Computed values

formula; functional; remark; surface reaction energy ΔE, each adsorbate in its own cell [eV]
reaction RuCp2* + H* → Ru(Cp)* + CpH* on Ru(10-11); rev-vdW-DF2; this method puts whole depositions too far uphill; -2.39